Within HSE06 on r2SCAN geometries, a Ga atom (neighbours O at 1.80, 1.86 and 1.97 Å; H at 1.56 Å; nearest metal Zn at 2.78 Å; 1.56 Å from the defect) at interstitial H (charge -1; as H on metal; nearest metals Ga at 1.6 Å, Zn at 2.4 Å, Ga at 3.3 Å, Zn at 3.4 Å and Zn at 3.5 Å) in InGaZnO4 in a low-density amorphous state at 4.75 g/cm³ (remark: such values missed their lab check; a learned potential made the glass; usually not the lowest form at this charge) is found to have a quadrupole interaction constant C_Q of the ⁷¹Ga nucleus of 29.6 MHz and an asymmetry parameter of the nuclear quadrupole interaction of 0.53.